Simulation summary

crystal & space group & functional & energy above hull (E_hull) [meV per atom] & crystallographic density D_x [g/cm^3] \\
\hline
CsPu(PO4)2 & P-3 & r²SCAN+U & 45 & 4.50 \\